Calculated properties

According to PBEsol+D3(BJ), Al3P2As (I-4m2) has a volume of 20.8 Å³ per atom.

According to r2SCAN+SOC, tetragonal Hf2TaWN2 (P4mm) has a density of states within about 0.2 eV of the Fermi level of 0.767 states/eV per atom.

At the PBEsol level, trigonal SrMg2As2 (P-3m1) shows a density of 3.860 g/cm³, a mean distance to the nearest neighbour of 2.770 Å, a lattice constant a of 4.400 Å, a lattice constant c of 7.340 Å and a mean distance from the Mg site to its 4 nearest neighbours of 2.681 Å.

At the PBE level, tetragonal TiRuAl (I4mm) shows a density of states within about 0.2 eV of the Fermi level of 0.856 states/eV per atom, a mean Fermi velocity of 1.940 10⁵ m/s, a spin polarisation near the Fermi level of 1.17 % and a largest spin moment on one atom of 0.494 μB.